Calculated properties

| Formula | Space group | System | Theory | VBM depth below vacuum [eV] |
|---|---|---|---|---|
| Na2TlPS4 | I-42m | (100) surface, 7.0 Å film | DFT (r2SCAN) | 6.00 |